Calculated properties

r2SCAN gives a SH-treated Ga dangling bond (N3 back-bonded) near the SiO2/GaN interface on the polar faces (in the GaN, 0.7 Å away from interface 1 with SiO2, gallium face (0001)) (remark: one site in one model; the site was built around H, so may be tight; a lower structure may be missing; a nearby site is lower; a lower state of another sort isn't counted; its depth differs with its charge; not checked against measurements) an E_b (positive if bound) relative to an isolated SH radical at fixed charge +1 of 0.92 eV.
HSE06 (partly with r2SCAN force constants) + T-matrix predicts that As on Mg's site in MgO (space group Fm-3m) (charge +3) (remark: not checked against measurements; the defect's scattering is probably a little low; a charged defect's resonance can depend on the cell's size) has a ν_res, lowest resonant scattering frequency of phonons, sharp or broad, from phase shifts of 10 THz.
PBEsol gives the band of the antisymmetric Zn-F stretch of F bonded to two Zn (mixed with the antisymmetric Zn-O stretch of O bonded to four Zn; antisymmetric Zn-F stretch of F bonded to three Zn; 9 modes per cell) on fluorinated wurtzite ZnO(10-10), with 11.9 F per nm² (cell area 1.3 nm²) (remark: not checked against measurements; rough, from few k-points) an IR band intensity per simulation cell (sum over both field directions parallel to the surface) of 2000 km/mol.
RPBE on rescaled rev-vdW-DF2 geometries predicts that ε-TaN(10-11), N-terminated, with one N at 0.8 Å depth replaced by Mo (Mo shifts off the site during geometry optimization) (remark: the same calculation in rev-vdW-DF2 missed its lab check on pure metals) has an E_f(Mo_N) with μ_Mo from bulk Mo and μ_N = E(NH3, g) − 3/2 E(H2) of 2.32 eV.
rev-vdW-DF2 gives substitutional Ni on the Si site 0.5 Å below the Si/Ti-terminated C54-TiSi2(131) surface (c > b > a cell setting, Ni does not stay on the site when relaxed) (remark: this method missed its lab check on pure metals; metastable, as a structure with a displaced host atom lies lower) a substitutional defect formation energy E_f (μ_Ni from ferromagnetic bulk Ni, μ_Si from bulk Si) of 0.41 eV and a segregation energy relative to the equivalent site 4.6 Å below the surface (negative if this site is favored) of -0.72 eV.
r2SCAN gives α-In2Se3-type In2SSe2 QL, atomic order Se-In-S-In-Se (bottom first) (polar initial geometry, 4-coordinated metal lower and 6-coordinated metal upper, then relaxed) (remark: not checked against measurements) a VBM relative to the vacuum level above of -6.775 eV and a CBM vs. vacuum (top surface) of -5.471 eV.
PBEsol (partly with r2SCAN force constants) + T-matrix and Boltzmann transport predicts that interstitial Ru in wurtzite AlN (space group P63mc) (charge +2, no free-carrier scattering, 1e20 defects/cm³) (remark: the same calculation in r2SCAN missed its lab check on dopants that give free carriers; the defect's scattering is probably a little low) has a mean phonon relaxation rate due to defect scattering at 2 THz of 2.7 ns⁻¹, a mean phonon relaxation rate due to defect scattering at 3 THz of 17 ns⁻¹, a mean phonon relaxation rate due to defect scattering at 4 THz of 66 ns⁻¹, a mean phonon relaxation rate due to defect scattering at 6 THz of 230 ns⁻¹, a mean phonon relaxation rate due to defect scattering at 8 THz of 170 ns⁻¹ and a mean phonon relaxation rate due to defect scattering at 12 THz of 190 ns⁻¹.
PBEsol on HSE06 geometries predicts that a defect pair of a C dopant on an O site and a Hf dopant on an Al site in sapphire (Al2O3) (charge 0, spin 1/2, about C1 symmetry, nucleus: O with 3 Al at 1.84 to 1.99 Å and 1 Hf at 2.06 Å, 4.05 Å from the atom with the most spin) has a ¹⁷O hyperfine coupling (A_xx + A_yy + A_zz)/3 of -15.8 MHz, an anisotropic ¹⁷O hyperfine coupling constant b (A∥ = a + 2b) of -5.50 MHz, a C_Q(¹⁷O) of 2.09 MHz and an integrated spin magnetization in the atom's Voronoi volume of 0.032 electrons.
LC-ωPBE-D3(BJ)/SMD//B3LYP-D4 predicts that NH4⁺-assisted cleavage by F⁻ of the Si–N bond in a Si(CH3)2(NH2)-NHSiH3 cluster representing SiCN in water (1 M pre-complexed etchant, +3 explicit H2O, associative route) (remark: this method missed its lab check) has a Gibbs energy change ΔG for forming the prereaction complex from the separated reactants at 25 °C of 16.9 kJ/mol, a Gibbs free energy difference ΔG at 25 °C of transition state 1 (Si-F formation accompanied by H transfer) with respect to the sum of the isolated reactants of 67.8 kJ/mol, a ΔG of the adduct intermediate with respect to the separate reactants at 25 °C of 44.4 kJ/mol and a Gibbs energy ΔG of the post-reactive complex relative to the reactants at infinite separation (25 °C) of -15.1 kJ/mol.
PBEsol ΔSCF on r2SCAN+rVV10 geometries predicts that an N atom (in C8H25HfN4; bonded to 2 C and Hf, and to Ge of the surface) of reacted Hf(NMe2)4 (turned into C8H26HfN4O (with H2O from the slab, on Ge and O)) on Ge(100)-(2×1), with one OH and one H on each dimer, and every OH on the same side of the row (coverage 0.78 per nm²) (remark: not checked against measurements; other products may be lower) has a ΔE_B(N 1s) vs. N bonded to 2 C and 1 Hf in Hf(NMe2)4(g) of 0.25 eV.
LAK on r2SCAN geometries predicts that Cd-doped AlAs (F-43m, 6.25% of Al sites substituted, 1.4×10²¹ cm⁻³) (periodic dopants in charge state q = 0, undoped lattice parameters from r2SCAN, w/o SOC) (remark: not checked against measurements; the mass is rough, as the band is strongly mixed) has a ratio of doped to pristine band group velocity at the Fermi level, with supercell folding corrected for of 0.95.
r2SCAN predicts that an O atom (bonded to 3 In; to 4 In without the defect; 3.12 Å from the defect) at interstitial H (charge -1; as a hydroxyl; nearest metals Ga at 2.5 Å, In at 2.7 Å, Ga at 3.1 Å, In at 3.2 Å and Ga at 3.2 Å) in amorphous In-Ga oxide (In:Ga = 1:2) (remark: such values missed their lab check; a learned potential made the glass; the structure isn't a minimum in HSE06; metals trap two of the electrons, and in HSE06 such forms are almost never as stable as charge +1; includes a lasting rearrangement of the glass) has a C_Q(¹⁷O) of 5.25 MHz and an EFG asymmetry parameter η of 0.18.
r2SCAN+rVV10 predicts that a C atom (in C5H7O2; bonded to 3 H and C; one of 2 alike) of reacted acetylacetone (enol) (split into C5H7O2 (on In) and H (on O)) on hydroxylated bixbyite In2O3(111), with 3.4 bridging OH per nm² (coverage 0.56 per nm²) (remark: other products may be lower) has a min. C-H bond distance of 1.09 Å, a largest bond length d(C–H) of 1.10 Å, a length of the C–C bond of 1.50 Å and a z − z(top heavy atom of the adsorbate-free surface) of 2.0 Å.
r2SCAN+rVV10 on r2SCAN geometries gives germanium interstitial in amorphous Si2N2O (charge state 0, averaged over the lowest-energy site in each cell) (remark: not checked against measurements; a learned potential made the glass; the guest binds to a flaw of the glass in some cells) a formation energy in the Ge-rich limit (bulk Ge reference) of 1.39 eV and a dissolution energy with respect to a free Ge atom of -2.66 eV.
r2SCAN gives an O atom (bonded to 4 In; 3.68 Å from the defect) at an O vacancy (charge 0; the missing O was bonded to 4 In; nearest metals In at 1.8 Å, In at 2.0 Å, In at 2.4 Å, In at 2.7 Å and In at 3.9 Å) in amorphous oxide with a metal composition of In:Ga:Zn = 10:1:1 (remark: such values missed their lab check; a learned potential made the glass) a C_Q(¹⁷O) of 1.54 MHz and an EFG asymmetry parameter η of 0.56.
HSE06 predicts that the Mg interstitial in diamond cubic Si (space group Fd-3m, cubic) (charge +1, spin 1/2, about Td symmetry, nucleus: Si with 4 Si at 2.34 to 2.44 Å and 1 Mg at 2.50 Å, 2.5 Å from the atom with the most spin, mean of 4 alike) (remark: probably depends on the cell's size; sensitive to the k-mesh) has an integrated spin magnetization in the atom's Voronoi volume of 0.016 electrons, a s-orbital spin population in the atom's PAW sphere of 0.004 electrons, an atomic p spin population ρ_p (PAW sphere) of -0.001 electrons and a d-projected spin magnetization within the atom's PAW sphere of 0.004 electrons.